| crystal | symmetry | method | result |
|---|---|---|---|
| argyrodite Ag9GaSe6 | P2_13, #198 | DFT-r2SCAN | effective mass of electrons 0.09 mₑ |
| osmium monosilicide | Pm-3m, #221 | DFT-r2SCAN | CIELAB lightness L* 65; a* value -4; CIE b* -9; CIE 1976 a,b chroma 10 |